Computed values

Mn2FeGa in Fm-3m / MACE-MPA-0 (machine-learned potential) / bulk modulus: 136 GPa
Co1 Pt2 W1 in Cmcm / MACE-MPA-0 (machine-learned potential) / bulk modulus: 293 GPa
Ba2 H2 S1 in P3̄m1 / DFT (PBEsol) / bulk modulus: 37 GPa
Cd4ZnSe4S in P1 / PET-OMat-S (machine-learned potential) / bulk modulus: 48 GPa
P2 Ru4 Y1 in P4₂/mnm / DFT (PBEsol) / bulk modulus: 237 GPa
B1 Rh6 Sc2 in Fm3̄m / MACE-MPA-0 (machine-learned potential) / bulk modulus: 193 GPa
C1 Ge4 Si2 Sn3 in C2 / PET-MAD-S 1.6 (machine-learned potential) / bulk modulus: 74 GPa
ordered Ba₀.₅Sr₀.₅Al₂O₄ in Imm2 / DFT (PBEsol) / bulk modulus: 88 GPa
Ag1 Al1 Cu2 in Pmmn / DFT (PBEsol) / bulk modulus: 138 GPa
Zn2GaNO2 in Cmc21 / SevenNet-0 (machine-learned potential) / bulk modulus: 139 GPa
ZrTiPt2Si2 in Pmc21 / DFT (PBEsol) / bulk modulus: 202 GPa
Ir2 Mo1 Ti3 in Cmmm / PET-MAD-S 1.6 (machine-learned potential) / bulk modulus: 186 GPa
FeNi4Al in C2/m / EAM (force field) / bulk modulus: 111 GPa
Ge1 Si5 Ta1 Ti2 in P1 / DFT (PBEsol) / bulk modulus: 164 GPa
Cu5 Pt7 in Pmm2 / DFT (PBEsol) / bulk modulus: 234 GPa
Ti6PdSb in Pm-3 / PET-MAD-S 1.6 (machine-learned potential) / bulk modulus: 115 GPa
Hf1 S2 Te2 W1 in Cm / rVV10 / bulk modulus: 42 GPa
At3 Cs1 K2 in P3̄m1 / PET-MAD-S 1.6+D3(BJ) (machine-learned potential) / bulk modulus: 11 GPa
Pd3PtCu4 in Im-3m / PET-OMAD-S (machine-learned potential) / bulk modulus: 177 GPa
ordered Hg₀.₅Zn₀.₅S₀.₅Se₀.₅ in P222₁ / PET-MAD-S 1.6 (machine-learned potential) / bulk modulus: 58 GPa
B2 Pt3 in R3̄c / PET-OMAD-S (machine-learned potential) / bulk modulus: 256 GPa
ordered Al₀.₅Ga₁.₅Te₅ in P1 / PET-OMAD-S+D3(BJ) (machine-learned potential) / bulk modulus: 33 GPa
ordered MgHfSb₀.₅As₀.₅ in Cmcm / r2SCAN meta-GGA / bulk modulus: 80 GPa
RbKCl4 in P-1 / PET-MAD-S 1.6 (machine-learned potential) / bulk modulus: 13 GPa
V8Ga2PbSi in I4/mmm / PET-OMAD-S (machine-learned potential) / bulk modulus: 160 GPa
gadolinium nickelate in R3̄c / DFT (PBEsol) / bulk modulus: 202 GPa
ordered TiAuAl₁.₅Ga₀.₅ in Fmmm / PET-MAD-S 1.6 (machine-learned potential) / bulk modulus: 115 GPa
ordered Ru₂Si₂.₂₅Ge₀.₇₅ in C2 / PET-MAD-S 1.6 (machine-learned potential) / bulk modulus: 159 GPa
SrPdAl3 in I4mm / DFT (PBEsol) / bulk modulus: 74 GPa
ordered Mg₀.₂₅Zn₀.₇₅Se₀.₅Te₀.₂₅S₀.₂₅ in Cm / r2SCAN meta-GGA / bulk modulus: 59 GPa
Pd7InGe2 in I4/mmm / PET-OMAD-S (machine-learned potential) / bulk modulus: 158 GPa
Ag1 Au1 Pd1 Sn1 in P3m1 / DFT (PBEsol) / bulk modulus: 114 GPa